Formula, Symmetry, Theory, Calculated largest gap near EF [eV], Calculated gap between the highest occupied and lowest unoccupied levels [eV]
monoclinic lanthanum gold sulfide LaAuS2, No. 7, evGW0@r²SCAN, 2.829, 2.829